First-principles data

Within DFT (r2SCAN), SrZn$_2$O$_3$ (No. 36) (temperature: 300, grain: 20) is found to have a lattice thermal conductivity along [001] at 300 K obtained by solving the BTE with r2SCAN force constants of 5.29 W/(m K). LiGaTeS (No. 33) (temperature: 300) was studied in r²SCAN+rVV10, where its lattice thermal conductivity along [001] at 300 K obtained by solving the BTE with r2SCAN force constants equals 5.12 W/(m K). Within r²SCAN+rVV10, LaI$_2$Br (No. 36) (temperature: 300) is found to have a lattice thermal conductivity along [001] at 300 K obtained by solving the BTE with r2SCAN force constants of 1.18 W/(m K). HfH2S (P-3m1) (temperature: 300) was studied in r²SCAN+rVV10, where its lattice thermal conductivity along [001] at 300 K obtained by solving the BTE with r2SCAN force constants equals 4.55 W/(m K). Within DFT (r2SCAN), LaSc$_3$Te$_6$ (No. 5) (temperature: 300) is found to have a lattice thermal conductivity along [001] at 300 K obtained by solving the BTE with r2SCAN force constants of 1.87 W/(m K). Within DFT (r2SCAN), inverse spinel zinc orthostannate (No. 91) (temperature: 300) is found to have a lattice thermal conductivity along [001] at 300 K obtained by solving the BTE with r2SCAN force constants of 9.61 W/(m K). Within DFT (r2SCAN), PbZrO$_4$ (No. 13) (temperature: 300) is found to have a lattice thermal conductivity along [001] at 300 K obtained by solving the BTE with r2SCAN force constants of 10.27 W/(m K) and a lattice thermal conductivity enhancement on isotopic purification at 300 K (r2SCAN) of 0.44 %. In$_2$Se$_2$S (No. 169) (temperature: 300) was studied in DFT (r2SCAN), where its lattice thermal conductivity along [001] at 300 K obtained by solving the BTE with r2SCAN force constants equals 1.66 W/(m K). Zn2SiSe4 (I-4) (temperature: 300) was studied in r²SCAN+rVV10, where its lattice thermal conductivity along [001] at 300 K obtained by solving the BTE with r2SCAN force constants equals 6.32 W/(m K). Within r²SCAN+rVV10, silicon monotelluride (No. 36) (temperature: 300) is found to have a lattice thermal conductivity along [001] at 300 K obtained by solving the BTE with r2SCAN force constants of 13.91 W/(m K). Within DFT (r2SCAN), BaCaMgP$_2$ (No. 36) (temperature: 300) is found to have a lattice thermal conductivity along [001] at 300 K obtained by solving the BTE with r2SCAN force constants of 2.46 W/(m K). Within r²SCAN+rVV10, CdGaSbTe (R3m) (temperature: 300) is found to have a lattice thermal conductivity along [001] at 300 K obtained by solving the BTE with r2SCAN force constants of 6.07 W/(m K).